With r²SCAN, we obtain for orthorhombic GeNiPt2 (Fmmm) a net magnetization of 0.00 μB per atom.

With r²SCAN+rVV10, we obtain for monoclinic ClHg3I2Sb (Pm) a net magnetization of 0.00 μB per atom.

Calculations on tetragonal AlLiO4Ti (P4_322) with r²SCAN+U+rVV10 yield a net magnetization of 0.00 μB per atom.

Calculations on monoclinic Ge3Ni5 (C2/c) with PBEsol yield a net magnetization of 0.00 μB per atom.

With HSE06+D3, we obtain for rhombohedral ordered ZnTe0.5S0.5 (R3m) a net magnetization of 0.00 μB per atom.

Calculations on monoclinic HfO4Zn2 (C2/m) with r²SCAN yield a net magnetization of 0.00 μB per atom.

Calculations on monoclinic BrNdS (P2_1/c) with r²SCAN+rVV10 (remark: 4f moments left out) yield a net magnetization of 0.00 μB per atom.

With r²SCANh, we obtain for cubic Ga5O12Sc3 (Ia-3d) a net magnetization of 0.00 μB per atom.

With r²SCAN, we obtain for AgZn2AlO4 (I-42m) a net magnetization of 0.00 μB per atom.

Calculations on monoclinic As2Ta (C2/m) with r²SCAN yield a net magnetization of 0.00 μB per atom.

With r²SCAN, we obtain for monoclinic ClSV (C2/m) a net magnetization of 0.67 μB per atom.

With r²SCAN, we obtain for orthorhombic BiMoO4 (Pna2_1) (remark: the magnetic order is undecided) a net magnetization of 0.15 μB per atom.

With r²SCAN+rVV10, we obtain for BiAsO4 (I41/a) a net magnetization of 0.00 μB per atom.

With r²SCAN, we obtain for stillwellite-type BNdO5Si (P3_1) (remark: 4f moments left out) a net magnetization of 0.00 μB per atom.

With r²SCAN, we obtain for hexagonal YZn5 (P6/mmm) a net magnetization of 0.00 μB per atom.

Calculations on Zr2Nb2C3 (C2/m) with r²SCAN yield a net magnetization of 0.00 μB per atom.

With r²SCAN, we obtain for orthorhombic KP3Rb (Fmmm) a net magnetization of 0.00 μB per atom.

With r²SCAN+rVV10, we obtain for orthorhombic Bi3In2Rb3 (Cmcm) a net magnetization of 0.00 μB per atom.

With r²SCAN, we obtain for hexagonal Co3GaGe2 (P6/mmm) a net magnetization of 0.00 μB per atom.

With r²SCAN+rVV10, we obtain for cubic La3NPb (Pm-3m) a net magnetization of 0.00 μB per atom.

Calculations on orthorhombic Al3Au3Sr (Pmmn) with r²SCAN yield a net magnetization of 0.00 μB per atom.

With r²SCAN+rVV10, we obtain for rhombohedral AgAsS2 (R-3) a net magnetization of 0.00 μB per atom.

With r²SCAN+rVV10, we obtain for CdZn4Te4S (I-4) a net magnetization of 0.00 μB per atom.

Calculations on triclinic O12Sc2Se4Sr (P-1) with r²SCANh yield a net magnetization of 0.00 μB per atom.